crystal, symmetry, system, functional, remark, surface energy [J/m²]
Sc₃Zr₂N₄(10-11), "R-3m, rhombohedral", 11.0-Å-thick slab, r²SCAN+SOC, doubtful: it includes the strain energy of another functional's geometry, 2.68
In₄AlP₂As₃(010), "Cm, monoclinic", 8.4-Å-thick slab, HSE, -, 0.62
Zr2O, P-3m1, "(11-20) surface, 8.2 Å film", HSE, doubtful: it includes the strain energy of another functional's geometry, 1.92
PbSnS₂(010), "Pmmn, orthorhombic", 11.7-Å-thick slab, GGA-PBEsol, -, 0.16
SrAu₂SiSe₄(100), "I222, orthorhombic", 6.6-Å-thick slab, PET-OMAD-S (machine-learned potential), -, 0.34
SrInN(100), "P4/nmm, tetragonal", 7.7-Å-thick slab, PET-MAD-S 1.6 (machine-learned potential), -, 0.85
MgTiCuIn, P4mm, "(110) surface, 8.5 Å film", r²SCAN, -, 1.19
BaMgS2, Pnma, "(001) surface, 20.7 Å film", r²SCAN+rVV10, -, 0.75
BaYPd₂Ga₂(11-20), "P-3m1, trigonal", 9.0-Å-thick slab, r²SCAN+SOC, doubtful: it includes the strain energy of another functional's geometry, 0.97
Sr₂GeO₄(010), "Fddd, orthorhombic", 10.4-Å-thick slab, HSE, -, 0.95
AuCu2, I4/mmm, "(110) surface, 4.3 Å film", HSE, doubtful: it includes the strain energy of another functional's geometry, 1.05
In2AlSb3, Imm2, "(010) surface, 20.3 Å film", DFT-LDA, doubtful: it includes the strain energy of another functional's geometry, 0.53